compound; space group; case; functional; remark; result; measured
C2H10BN; P21/c; -; HSE06+D3; -; calculated smallest direct gap 7.755 eV; -
C2H3N; P21/c; -; DD-r²SCANH; -; calculated band gap 10.92 eV; -
Ti3CrSe8; P-3m1; -; rev-vdW-DF2; -; formation energy -0.97 eV/atom; -
K2TaAlO6; P4/mmm; P4/mmm-type order, 33% pairs of dissimilar atoms; r²SCAN; -; "density 5.275 g/cm³; mean distance to the nearest neighbour 2.091 Å"; -
BaRhO6I; P312; -; AM05; doubtful: it includes the strain energy of another functional's geometry; formation energy -1.16 eV/atom; -
TiGeO4; I41/amd; on the lattice of ZrGeO4; PBEsol; -; "mean distance to the nearest neighbour 1.843 Å; mean distance from the Ti site to its 8 nearest neighbours 2.181 Å"; -
MoSe2; P-6m2; at p = 1 GPa; GFN1-xTB (tight binding); doubtful: it relaxed to a cell whose proportions differ from the given one's by over 8%; electron effective mass 1.13 m_e; MoSe2 (P63/mmc): electron mass = 0.8 m_e (monolayer)
Cs2KTiF6; Fm-3m; ε_biax = -2.25% in the (111) plane; r²SCAN; -; "lattice constant a 9.041 Å; density 4.202 g/cm³; mean distance to the nearest neighbour 2.271 Å; shortest distance from Ti to its first shell of neighbours 1.979 Å; longest distance from Ti to its first shell of neighbours 1.979 Å; strain normal to the (111) plane 2.647 %"; unstrained Cs2KTiF6 (cubic elpasolite, Fm-3m): a = 9.12 Å
PtCo5Al6; Cmmm; -; PET-OMat-S (machine-learned potential); -; formation energy -0.65 eV/atom; -
Ti2CuAl; P21/m; under uniaxial strain of +2.4% in the [100] direction, other dimensions fixed; EAM (force field); doubtful: it relaxed to a cell whose proportions differ from the given one's by over 8%; "energy relative to the unstrained cell 2.667 meV/atom; uniaxial stress, positive in tension 2.160 GPa"; -
C34H44; P-1; at 1.5 GPa; HSE06+D3; -; "calculated smallest direct gap 2.104 eV; hole mass (harmonic mean over directions) 5.013 m_e"; -
GeSb6S10; R-3m; ε_biax = +1.5% in the (0001) plane; r²SCAN+rVV10; -; "lattice constant a 3.935 Å; lattice constant c 91.67 Å; density 4.554 g/cm³; mean distance to the nearest neighbour 2.706 Å; shortest distance from Ge to its first shell of neighbours 2.723 Å; longest distance from Ge to its first shell of neighbours 2.723 Å"; -